PBEsol on rescaled r²SCAN geometries predicts that a freestanding 2.94-nm-thick (110)-oriented thin film of MoSi2 [I4/mmm, tetragonal] (13 atomic layers thick, top surface covered by an ordered nitrogen overlayer at 5.6 atoms nm⁻²) (remark: this method missed its lab check on elements' work functions) has a work function Φ averaged over both faces of 4.60 eV.
RPBE on rescaled r²SCAN geometries gives a free-standing 3.1 nm thick (111) film of TiSi2 [Fddd] (with a the shortest axis and c the longest, 50 atomic layers, both faces Si-terminated and cut 0.28 Å above the next Si layer) (remark: this method missed its lab check on elements' work functions; partly reconstructed from the ideal cut) a Φ of 4.87 eV.